Task: estimate the r²SCAN, for the best-conducting or the mean polarisation result for the Sr-Cu compound SrCu (#194).
Answer: lowest plasmon energy for the most conductive or the average polarisation 5.65 eV

Q: What does Boltzmann equation in PET-MAD (on a structure that the potential relaxed and DFT didn't) give for Na2Mg(CO3)2 (#148) (temperature: 300)?
A: The mean phonon thermal conductivity κph at 300 K from the Peierls-Boltzmann equation with a learned interatomic potential is 2.60 W m-1 K-1, the largest principal value of the lattice thermal conductivity tensor at 300 K (machine learning interatomic potential, phonon BTE) is 2.90 W m-1 K-1, the phonon thermal conductivity κph in the direction where it is lowest, from the Boltzmann equation with an ML potential at 300 K is 2.10 W m-1 K-1, the max/min LTC anisotropy at 300 K (MLIP-BTE) is 1.36, the orientation-averaged phonon thermal conductivity at 300 K excluding phonon-isotope scattering (BTE with MLIP force constants) is 2.60 W m-1 K-1 and the MLIP-BTE average phonon linewidth normalized by frequency at 300 K is 4.5 %.

Q: What does r²SCAN+rVV10 give for Cs2NaBiBr6 (cesium sodium bismuth bromide) (#87)?
A: The static dielectric constant ε0 is 8.2.

Task: estimate the r²SCAN+rVV10 result for the Lu-In-Sn compound LuInSn2 (#123).
Answer: spectrally averaged (700–1350 nm) volume-normalised absorption of a small nanosphere in water 2.5 μm² per μm³ and spectrally averaged (400–700 nm) volume-normalised absorption of a small nanosphere in water 11.4 μm² per μm³

Task: estimate the r²SCAN result for LaNiAsH (#129).
Answer: magnetization M 0.00 Bohr magnetons per atom

Q: What does r²SCAN+rVV10 give for Li4CdP2 (lithium cadmium phosphide) (#156)?
A: The calculated density is 2.88 g/cc and the E_coh per atom is 2.73 eV/atom.

Q: What does r²SCAN+rVV10 give for CdI2-type MnI2?
A: The magnetization M is 0.00 Bohr magnetons per atom.

Q: What does r²SCAN+rVV10 give for ordered Cs0.5Rb0.5Br2.5Cl0.5 (#4)?
A: The formation energy is -1.12 eV/atom.

Task: estimate the r²SCAN, of the electrons alone, at long wavelengths result for MgAl2Se2S2 (#166).
Answer: optical birefringence 0.092 and optical refractive index 2.204

Q: What does GGA-PBEsol give for PtGaAl (F-43m)?
A: The formation energy is -0.73 eV/atom.

Task: estimate the the Wannier-Mott model (on r²SCAN's masses and permittivity) result for InF (indium fluoride) (#63).
Answer: Wannier-Mott exciton radius 11.3 Å and Wannier-Mott exciton binding energy 0.104 eV

Task: estimate the r²SCAN+rVV10 result for Ba2LaSb2 (barium lanthanum antimonide) (#164).
Answer: formation energy -1.15 eV/atom